Fe2Ti2Zr2As3 [No. 1]
functional: SevenNet-l3i5 (machine-learned potential)
total energy with respect to the Amm2-ordered phase: 28.93 meV atom⁻¹

Co2MoHf3Ge3 [No. 38]
functional: r2SCAN
mean density of states in a window of roughly ±0.2 eV centred on E_F: 0.499 states/eV per atom
Voigt–Reuss–Hill shear modulus: 95.09 GPa
modulus of elasticity (Hill average): 243.1 GPa
Poisson's ratio (Hill): 0.278
v_L (polycrystal): 5.205 km/s
transverse wave speed c_T in a polycrystalline solid: 2.886 km/s

C13H6Se12 [P-1], on the lattice of C13H6S12
functional: rVV10
mean density of states in a window of roughly ±0.4 eV centred on E_F: 0.077 states/eV per atom

GeBr3 [No. 148]
functional: GW (G0W0 from r2SCAN)
calculated VBM–CBM gap: 5.4 eV